DFT results

compound & symmetry & system & method & remark & result \\
\hline
YSc2S4 & Cmmm & - & r2SCAN & - & bulk modulus 72 GPa \\
orthorhombic Cu$_3$NbTe$_2$Se$_2$ & Cmm2 & - & AMSET without the carriers' screening of phonons (r2SCAN's bands fitted to HSE06's, with spin-orbit coupling) & - & share of polar phonons in the pure crystal's scattering of holes at 900 K 92 %; ratio of the best axis's peak power factor with holes at 900 K by AMSET to the worst axis's at that doping 1.7; peak power factor with holes at 900 K by AMSET along the best axis 30.8 μW/(cm K²); conductivity with 10¹⁹ holes per cm³ at 900 K by AMSET 99 S/cm; mobility with 10¹⁹ holes per cm³ at 900 K by AMSET 62 cm²/(V s) \\
hexagonal Ca$_3$GaN$_3$ & P6$_3$/m & - & r2SCAN & - & shear modulus 57 GPa; Young's modulus 140 GPa \\
2H-LiNbS$_2$ & P6$_3$/mmc & temperature: 300 & HSE06 & - & lattice thermal conductivity along c at 300 K by the Boltzmann equation in HSE06 2.59 W/(m K) \\
LaAu3In4 & P4/mmm & (100) surface & r2SCAN+rVV10 & - & surface energy 1.03 J/m2 \\
LiMg6 & R-3 & - & r2SCAN with the coupling to phonons & - & Sommerfeld coefficient γ in r2SCAN, with any correction for spin-orbit coupling 7.56 mJ/(mol K²) \\
sodalite-type Ca$_4$Al$_6$O$_{13}$ & - & - & r2SCAN & without LO-TO splitting & highest zone-center phonon 868 cm-1 \\
Na2MnO3 & C2/m & - & r2SCAN+rVV10 & - & magnetic moment 0.00 μB/atom \\
rhombohedral HfZr$_2$C & R$\bar{3}$m & - & r2SCAN & - & bulk modulus 127 GPa \\
Zn2TeSe & P-4m2 & - & derived from AMSET without the carriers' screening of phonons (r2SCAN's bands fitted to HSE06's, with spin-orbit coupling), and from the phonons' Boltzmann equation (r2SCAN+rVV10) & - & peak figure of merit with electrons at 900 K for the lattice scaled from 300 K 0.142 \\
orthorhombic Au$_2$GeO$_3$ & P2$_1$2$_1$2$_1$ & - & HSE06 & - & formation energy -0.64 eV/atom \\
orthorhombic GdScS$_3$ & Pnma & - & r2SCAN & without scattering by spins & lattice thermal conductivity along a at 300 K by the Boltzmann equation in r2SCAN 2.35 W/(m K); lattice thermal conductivity along b at 300 K by the Boltzmann equation in r2SCAN 2.06 W/(m K); lattice thermal conductivity along c at 300 K by the Boltzmann equation in r2SCAN 2.02 W/(m K); mean lattice thermal conductivity with one isotope of each element at 300 K by the Boltzmann equation in r2SCAN 2.17 W/(m K); lattice thermal conductivity in its best direction at 300 K by the Boltzmann equation in r2SCAN 2.35 W/(m K) \\